PBEsol predicts that Mg3ZnO4 [P3m1] (remark: doubtful: it includes the strain energy of another functional's geometry) has a formation energy from the elements of -2.35 eV per atom. LDA gives cubic HfO2 a formation energy from the elements of -3.98 eV per atom. Experimentally, HfO2 (phase not stated) has a formation enthalpy of -1113 kJ/mol, or -3.845 eV/atom (298 K). MACE-MPA-0 (machine-learned potential) predicts that InB3N4 [Pmm2] (remark: doubtful: it includes the strain energy of another functional's geometry) has a formation energy from the elements of -0.17 eV per atom. LDA predicts that zinc-blende GaN [F-43m] has a formation energy from the elements of -0.95 eV per atom. Experimentally, GaN (P63mc) has a formation enthalpy of -37.7 kcal/mol, or -0.817 eV/atom (N2 equilibrium pressure). PET-MAD-S 1.6+D3(BJ) (machine-learned potential) predicts that GaAl5As6 [Pm] has a formation energy from the elements of -0.57 eV per atom. PBE predicts that Cd2Hg3Se2Te3 [Cm] has a formation energy from the elements of -0.32 eV per atom. WC predicts that Au2Ni3In2 [Cm] (remark: doubtful: it includes the strain energy of another functional's geometry) has a formation energy from the elements of -0.03 eV per atom. PBE gives WSe3 [P-421m] a formation energy from the elements of -0.02 eV per atom. PBEsol gives ZnReS4 [P2/m] a formation energy from the elements of -0.32 eV per atom. rSCAN gives a free-standing 2D crystal of W2Se3Te (remark: doubtful: it includes the strain energy of another functional's geometry) a formation energy from the elements of -0.47 eV per atom. PBE predicts that Mn2SbPb [P-6m2] has a formation energy from the elements of 0.18 eV per atom. PBE predicts that Rh2O3(II)-type In2O3 (remark: doubtful: it includes the strain energy of another functional's geometry) has a formation energy from the elements of -1.53 eV per atom. Experiment gives In2O3 (bixbyite, Ia-3) a formation enthalpy of -926 kJ/mol.